Calculated properties

Calculations on Fe2OS in R3m with PBEsol yield a mean Fermi velocity ⟨vF⟩ of 1.432 10⁵ m/s and a largest local spin magnetic moment μ_spin of 3.029 Bohr magnetons.
Calculations on cubic TiNbRu2 in Fm-3m (at a pressure of 5 GPa) with PBE yield a mean Fermi velocity ⟨vF⟩ of 3.349 10⁵ m/s.
With optB88-vdW, we obtain for trigonal NiAl2 in P-3m1 (remark: doubtful) a mean Fermi velocity ⟨vF⟩ of 5.847 10⁵ m/s.
Calculations on tetragonal AgCuAu in I4mm with PBEsol (remark: doubtful) yield a mean Fermi velocity ⟨vF⟩ of 10.45 10⁵ m/s.
Calculations on rhombohedral TaZrSi2 in R-3m (+2% (0001) biaxial strain) with PW91 (remark: doubtful) yield a mean Fermi velocity ⟨vF⟩ of 5.232 10⁵ m/s.
Calculations on Ni2NF in P-4m2 with PBE yield a mean Fermi velocity ⟨vF⟩ of 1.678 10⁵ m/s.
With revPBE, we obtain for B2 RuSi (constrained to the RuAl lattice) (remark: doubtful) a mean Fermi velocity ⟨vF⟩ of 7.981 10⁵ m/s.
Calculations on LiNiO2 in C2/m with PBEsol yield a mean Fermi velocity ⟨vF⟩ of 1.421 10⁵ m/s and a largest local spin magnetic moment μ_spin of 0.729 Bohr magnetons.
Calculations on hexagonal Ge in P63/mmc with r²SCAN (remark: doubtful) yield a mean Fermi velocity ⟨vF⟩ of 13.35 10⁵ m/s.
Calculations on hexagonal ThZn2 in P6/mmm (+2.4% shear, axes [1-100] and [11-20]) with WC (remark: doubtful) yield a mean Fermi velocity ⟨vF⟩ of 3.317 10⁵ m/s.
With PBE, we obtain for BaPb in Cmcm (remark: doubtful) a mean Fermi velocity ⟨vF⟩ of 3.589 10⁵ m/s.
With PBEsol, we obtain for B2 CuPd in Pm-3m a mean Fermi velocity ⟨vF⟩ of 3.686 10⁵ m/s.